{"compound": "CaNi9Si2", "space_group": "I41/amd", "method": "r²SCAN", "nearest-neighbour bond length d(Ni–Si) [Å]": 2.31, "nearest-neighbour bond length d(Ca–Ni) [Å]": 2.99}
{"compound": "Y3Ag4SnS8", "space_group": "R-3m", "method": "r²SCAN", "D(EF) [per eV per atom]": 0.092}
{"compound": "orthorhombic LaCmS3", "space_group": "No. 62", "method": "r²SCAN shifted to the HSE06 gap", "refractive index at 589 nm for light polarized along a": 2.89, "RI at 589 nm (along b)": 2.91, "refractive index along the c axis at 589 nm": 2.94}
{"compound": "monoclinic RbBeInBr4", "space_group": "No. 11", "method": "r²SCAN + spin-orbit coupling", "valence-band spin splitting Δv [meV]": 0.00, "k-linear spin-splitting coefficient of the valence band [eV Å]": 0.00, "conduction-band spin splitting [meV]": 0.00, "spin-splitting parameter α of the conduction band [eV Å]": 0.00}
{"compound": "rhombohedral La8P3NSe4", "space_group": "No. 166", "method": "r²SCAN+rVV10", "D(EF) [per eV per atom]": 0.36}
{"compound": "Ta2NbPt3", "space_group": "Pmma", "method": "r²SCAN", "formation energy per atom [eV atom⁻¹]": -0.70}
{"compound": "orthorhombic PtCu3Au2", "space_group": "No. 65", "method": "r²SCAN", "second-order elastic constant C11 [GPa]": 239, "second-order elastic constant C12 [GPa]": 138, "second-order elastic constant C13 [GPa]": 161, "second-order elastic constant C22 [GPa]": 239, "second-order elastic constant C23 [GPa]": 161, "second-order elastic constant C33 [GPa]": 189}
{"compound": "W4B3", "space_group": "C2/m", "method": "r²SCAN", "450 nm reflectance [%]": 46, "550 nm reflectance [%]": 54, "633 nm reflectance [%]": 64, "650 nm reflectance [%]": 65}